Computed values

Formula & Theory & Remark & Standard deviation over sites of the effective correlation energy U [eV] \\
\hline
interstitial O in amorphous In-Ga-Zn oxide (In:Ga:Zn = 1:3:6) & HSE06 (relaxed in HSE06) & a learned potential made the glass; not checked against measurements, and a related check on crystals missed & 0.38 \\
N on O's site in amorphous In-Ga-Zn oxide (In:Ga:Zn = 2:2:1) & r2SCAN & a learned potential made the glass; not checked against measurements, and a related check on crystals missed; a single hole may be bound too weakly & 0.59 \\
N_O in amorphous In-Ga oxide (In:Ga = 3:1) & DD-PBE0 & a learned potential made the glass; not checked against measurements, and a related check on crystals missed; a single hole may be bound too weakly & 0.54 \\
N_O in amorphous In-Zn oxide (In:Zn = 5:1) & HSE06 & a learned potential made the glass; not checked against measurements, and a related check on crystals missed; a single hole may be bound too weakly & 0.52 \\
N on O's site in amorphous In-Ga oxide (In:Ga = 1:2) & HSE06 & a learned potential made the glass; not checked against measurements, and a related check on crystals missed; a single hole may be bound too weakly & 0.99 \\
N on O's site in amorphous InGaZnO4 of low density (4.75 g/cm³) & r2SCAN & a learned potential made the glass; not checked against measurements, and a related check on crystals missed; a single hole may be bound too weakly & 0.56 \\
a-InGaZnO (In:Ga:Zn = 5:1:6) with one O atom replaced by N & HISS & a learned potential made the glass; not checked against measurements, and a related check on crystals missed; a single hole may be bound too weakly & 0.62 \\
interstitial O in amorphous In-Ga-Zn oxide (In:Ga:Zn = 4:1:1) & HSE06 (relaxed in HSE06) & a learned potential made the glass; not checked against measurements, and a related check on crystals missed & 0.41 \\
a-InGaZnO (In:Ga:Zn = 1:3:2) with one O atom replaced by N & HSE06 (relaxed in HSE06) & a learned potential made the glass; not checked against measurements, and a related check on crystals missed & 0.66 \\
N on O's site in amorphous In-Ga oxide (In:Ga = 2:1) & DD-PBE0 & a learned potential made the glass; not checked against measurements, and a related check on crystals missed; a single hole may be bound too weakly & 0.63 \\
N on O's site in amorphous In-Ga-Zn oxide (In:Ga:Zn = 1:4:1) & HSE06 (relaxed in HSE06) & a learned potential made the glass; not checked against measurements, and a related check on crystals missed & 0.60 \\
interstitial O in amorphous In-Ga-Zn oxide (In:Ga:Zn = 2:1:2) & HSE06 (relaxed in HSE06) & a learned potential made the glass; not checked against measurements, and a related check on crystals missed & 0.26 \\